Simulation summary

MACE-MPA-0 (machine-learned potential) run on rhombohedral TaV2C2 (R-3m, #166), Mn replacing vanadium (Mn_V), 1/14 substitution finished: ΔE_sub = 0.90 eV
HSE12 run on hexagonal Hf5Ir3 (P6_3/mcm, #193), Ti replacing Hf (Ti_Hf) (8-fold site), 1/20 substitution finished: electronic density of states near the Fermi level (within about 0.4 eV) = 0.641 states/eV per atom
GGA-PBEsol run on MgScHfFe (P4mm), neutral Hf interstitial, 32-atom cell, from the pure elements (remark: doubtful: a label or description may not fit the structure that was computed) finished: defect formation energy = 3.04 eV
r2SCAN+D3(BJ)-ATM run on orthorhombic Zn2InPN4 (Pmn2_1, #31), Zr replacing In (Zr_In), 1/4 substitution (remark: doubtful: it includes the strain energy of another functional's geometry) finished: ΔE_sub = -1.80 eV
GGA-PBEsol run on hexagonal Cd3S2Se (P6_3mc, #186), neutral F at an interstitial site (F_i), 36-atom host supercell finished: calculated largest E_g near the Fermi energy = 0.826 eV, calculated energy gap between occupied and unoccupied states = 0.000 eV
HSE run on tetragonal BaPtSi3 (I4mm, #107) finished: electronic density of states near the Fermi level (within about 0.2 eV) = 0.294 states/eV per atom
r²SCAN run on hexagonal SrZn5 (P6/mmm, #191), In replacing Zn (In_Zn) (6-fold site), 1/30 substitution finished: electronic density of states near the Fermi level (within about 0.4 eV) = 0.348 states/eV per atom
DD-r2SCANH run on tetragonal SnGeSi4N8 (I-4, #82) finished: calculated largest E_g near the Fermi energy = 4.903 eV, calculated energy gap between occupied and unoccupied states = 4.903 eV
HSE run on hexagonal Mn5Ir (P-62m, #189), (10-10)-oriented surface, t_film = 11.3 Å finished: calculated bandgap = 0.00 eV
HSE run on tetragonal ScPd7As2 (I4/mmm, #139) (remark: doubtful: it includes the strain energy of another functional's geometry) finished: E_f = -0.78 eV/atom
r2SCAN+rVV10+SOC run on ZrBrCl, neutral Cl-on-Br antisite (Cl_Br) in a sheet, 36-atom host supercell (remark: doubtful) finished: conduction band minimum below the vacuum level = 3.09 eV
GGA-PBEsol run on monoclinic Rb2MoO2S2 (C2/c, #15) finished: calculated minimum direct band gap = 2.322 eV